Calculated properties

PdNiGeSi (#11) by SevenNet-0 (machine-learned potential) → Hill shear modulus 25.92 GPa, Hill-averaged Young's modulus 73.19 GPa